DFT results

At the DFT (PBEsol) level, InAl3As3Sb (space group R3m) shows a transverse acoustic velocity v_T in polycrystalline form of 2.724 km/s and a Debye characteristic temperature from elastic data of 305.9 K.

At the DFT (PBEsol) level, CrGeO4 (space group I41md) shows a transverse acoustic velocity v_T in polycrystalline form of 4.819 km/s and a Debye characteristic temperature from elastic data of 758.1 K.

According to r2SCAN meta-GGA, Mg4Pd6SnPb (space group C2/m) has a transverse acoustic velocity v_T in polycrystalline form of 1.992 km/s and a Debye characteristic temperature from elastic data of 260.9 K.

At the PET-OMAD-S (machine-learned potential) level, IrPtPd2Ge4 (space group Pm) shows a transverse acoustic velocity v_T in polycrystalline form of 2.218 km/s and a Debye characteristic temperature from elastic data of 295.6 K.